Calculated properties

Calculations on a (001)-oriented Ti4NbC4 surface [I4/m, tetragonal] with the study of adsorption in HSE06+D4 (starting from r2SCAN's structures) yield a hydrogen adsorption energy E_ads at the HSE06-D4 level of -1.19 eV, a nitrogen adsorption energy E_ads at the HSE06-D4 level of -3.25 eV and an E_ads(H) − E_ads(N) (HSE06+D4) of 2.06 eV.
Calculations on the (110) surface of Ta2NbIr [Fm-3m] with the study of adsorption in HSE06+D4 (starting from r2SCAN's structures) yield a hydrogen adsorption energy E_ads at the HSE06-D4 level of -1.13 eV, a HSE06-D4 adsorption energy of CH3 of -0.48 eV and a ΔΔE_ads(H − CH3) with the D4-corrected HSE06 hybrid functional of -0.66 eV.
Calculations on a (110)-oriented Sc3Ni6Ge2 surface [Im-3m, cubic] with the study of adsorption in HSE06+D4 (starting from r2SCAN's structures) yield a hydrogen adsorption energy E_ads at the HSE06-D4 level of -1.53 eV.
With the study of adsorption in HSE06+D4 (starting from r2SCAN+rVV10's structures), we obtain for a (001)-oriented ZrSe3 surface [P21/m, monoclinic] (remark: at this coverage) a hydrogen adsorption energy E_ads at the HSE06-D4 level of 0.80 eV.
Calculations on a (101)-oriented TaNiSi surface [Pnma, orthorhombic] with the study of adsorption in HSE06+D4 (starting from r2SCAN's structures) yield a hydrogen adsorption energy E_ads at the HSE06-D4 level of -1.167 eV.
With the study of adsorption in HSE06+D4 (starting from r2SCAN's structures), we obtain for a (102)-oriented CaCu4As3 surface [P4/mmm, tetragonal] a hydrogen adsorption energy E_ads at the HSE06-D4 level of -0.08 eV, a HSE06-D4 adsorption energy of CO of -0.58 eV and a ΔΔE_ads(H − CO) with the D4-corrected HSE06 hybrid functional of 0.50 eV.
With the study of adsorption in HSE06+D4 (starting from r2SCAN's structures), we obtain for a (010)-oriented NiAuSb4 surface [P21/c, monoclinic] a hydrogen adsorption energy E_ads at the HSE06-D4 level of 0.23 eV, a chlorine adsorption energy E_ads at the HSE06-D4 level of -0.46 eV and an E_ads(H) − E_ads(Cl) (HSE06+D4) of 0.69 eV.
With the study of adsorption in HSE06+D4 (starting from r2SCAN's structures), we obtain for a (110)-oriented chalcopyrite AgAlS2 surface a hydrogen adsorption energy E_ads at the HSE06-D4 level of 0.86 eV.